[transition-state theory on HSE06-D3(BJ)//r2SCAN+rVV10] aminated monoclinic HfO2(001), with 3.8 bridging NH2 and 3.8 bridging OH per nm², reaction MoO2Cl2 → MoO2Cl(H)* + Cl* (addition of the surface's O-H to its oxo ligand, with what it took from the surface in brackets, in which further bonds part too), 1.06 nm² cell, gas at 10 Pa (remark: r2SCAN+rVV10 missed its lab check on sticking probabilities; a lower path may exist; other bonds change too; the product can fall back, so it assumes a further step that takes 1 s; the saddle may be that of another motion; the slab has a lower form; with estimated vibrations): log10(r_net / s⁻¹) per site at 150 °C, competing reactions neglected = -4.4, log10(r_net / s⁻¹) per site at 250 °C, competing reactions neglected = -2.9, log10(r_net / s⁻¹) per site at 350 °C, competing reactions neglected = -2.5, log10(r_net / s⁻¹) per site at 450 °C, competing reactions neglected = -2.3
[transition-state theory on r2SCAN+rVV10] bare TiN(100), reaction Ru(EtCp)(NC4H4) → C11H12NRu* + H* (by C-H scission, on the surface's metal atoms; Ru(EtCp)(NC4H4) = (ethylcyclopentadienyl)(pyrrolyl)ruthenium) at a full inhibitor layer of acetic acid (bound by AcOH → C2H3O2* + ½ H2; 5.6 per nm²), less one molecule per cell,, 1.78 nm² cell, gas at 10 Pa (remark: not checked against measurements; from a constrained structure, not a true saddle; its electronic state is in doubt; with estimated vibrations): activation energy for reaction out of the adsorbed state from the Arrhenius equation at 250 °C = 1.69 eV, log10 of the forward prefactor in s⁻¹ at 250 °C, with the adsorbed state as the initial state = 13.1, log10 of the forward rate constant from the adsorbed state (s⁻¹) at 250 °C = -3.2